Computed values

Crystal & Symmetry & Functional & Result \\
\hline
triclinic C10H12CoNO7P & P-1 & r²SCAN+rVV10 & number of electrons in occupied 2p states per N atom 2.8; DOS-weighted average of E − E_VBM over occupied N 2p states -6.45 eV; number of electrons in occupied 1s states per H atom 0.6; DOS-weighted average of E − E_VBM over occupied H 1s states -7.58 eV; number of electrons in occupied 3d states per Co atom 7.2; DOS-weighted average of E − E_VBM over occupied Co 3d states -1.95 eV \\
monoclinic C13H12N4O3S & P2_1/m & r²SCAN+rVV10 & number of electrons in occupied 2p states per N atom 3.2; DOS-weighted average of E − E_VBM over occupied N 2p states -5.43 eV; number of electrons in occupied 3p states per S atom 3.7; DOS-weighted average of E − E_VBM over occupied S 3p states -3.87 eV \\
monoclinic KRhP4O12 & C2/m & r2SCAN & number of electrons in occupied 3p states per K atom 6.0; DOS-weighted average of E − E_VBM over occupied K 3p states -11.52 eV; number of electrons in occupied 4d states per Rh atom 7.2; DOS-weighted average of E − E_VBM over occupied Rh 4d states -1.99 eV; number of electrons in occupied 3p states per P atom 1.0; DOS-weighted average of E − E_VBM over occupied P 3p states -6.72 eV \\
orthorhombic Mg6Zn5Ga & Cmmm & r2SCAN & number of electrons in occupied 3d states per Zn atom 10; occupied Zn 3d band center relative to the Fermi level -7.71 eV; number of electrons in occupied 4s states per Ga atom 1.7; occupied Ga 4s band center relative to the Fermi level -6.42 eV; number of electrons in occupied 4p states per Ga atom 3.6; occupied Ga 4p band center relative to the Fermi level -2.95 eV \\
triclinic Cr2Am(P2O7)2 & P-1 & r²SCAN+U & number of electrons in occupied 3d states per Cr atom 4.0; DOS-weighted average of E − E_VBM over occupied Cr 3d states -5.24 eV; number of electrons in occupied 6d states per Am atom 0.7; DOS-weighted average of E − E_VBM over occupied Am 6d states -7.03 eV; number of electrons in occupied 5f states per Am atom 6.9; DOS-weighted average of E − E_VBM over occupied Am 5f states -0.20 eV \\
monoclinic Cr2TaSe6 & C2/m & r²SCAN+rVV10 & number of electrons in occupied 3d states per Cr atom 4.8; occupied Cr 3d band center relative to the Fermi level -1.98 eV; number of electrons in occupied 5d states per Ta atom 3.7; number of electrons in occupied 4p states per Se atom 4.4; occupied Se 4p band center relative to the Fermi level -2.79 eV \\
monoclinic CaLa2Ni4Al2 & C2/m & r2SCAN & number of electrons in occupied 3p states per Al atom 2.5; occupied Al 3p band center relative to the Fermi level -2.54 eV \\
C8H17NO2 & P21 & r²SCAN+rVV10 & number of electrons in occupied 2p states per N atom 3.6; DOS-weighted average of E − E_VBM over occupied N 2p states -6.77 eV \\